{"formula": "SbSeBr", "sg": "P3m1, trigonal", "case": "P3m1-type order, 25% pairs of dissimilar atoms", "xc": "HSE06+D3(BJ)", "remark": "doubtful: it includes the strain energy of another functional's geometry", "energy relative to the P63mc ordering [meV per atom]": 174.2}